crystal	symmetry	case	functional	orientationally averaged lattice thermal conductivity κ_lat with boundary scattering in 20 nm grains and a modified mass for one element (HSE06-BTE, T = 300 K) [W/m-K]
CdCN2	R-3m	temperature: 300, grain: 20, mass of: Cd, mass: 24.3	Boltzmann equation in the hybrid HSE06, with Cd's mass set to 24.3	4.68
ilmenite-type MgO3Sn	R-3	temperature: 300, grain: 20, mass of: Mg, mass: 118.7	Boltzmann equation in the hybrid HSE06, with Mg's mass set to 118.7	3.20
pyrochlore Ge2O7Y2	-	temperature: 300, grain: 20, mass of: Ge, mass: 260.0	Boltzmann equation in the hybrid HSE06, with Ge's mass set to 260	2.86
monoclinic HfO2	P21/c	temperature: 300, grain: 20, mass of: Hf, mass: 91.2	Boltzmann equation in the hybrid HSE06, with Hf's mass set to 91.2	5.58
BiMg2InN4	Pmn21	temperature: 300, grain: 20, mass of: Bi, mass: 121.8	Boltzmann equation in the hybrid HSE06, with Bi's mass set to 121.8	6.94
Al2Si2O7	C2/c	temperature: 300, grain: 20, mass of: Al, mass: 69.7	Boltzmann equation in the hybrid HSE06, with Al's mass set to 69.7	4.54
Bi3Mo2O12Sc	C2/c	temperature: 300, grain: 20, mass of: Bi, mass: 73.0	Boltzmann equation in the hybrid HSE06, with Bi's mass set to 73	1.21
MgCdGe2P4	I-4	temperature: 300, grain: 20, mass of: Cd, mass: 24.3	Boltzmann equation in the hybrid HSE06, with Cd's mass set to 24.3	4.30
Cd2O4Pb	Imma	temperature: 300, grain: 20, mass of: O, mass: 27.7	Boltzmann equation in the hybrid HSE06, with O's mass set to 27.7	2.32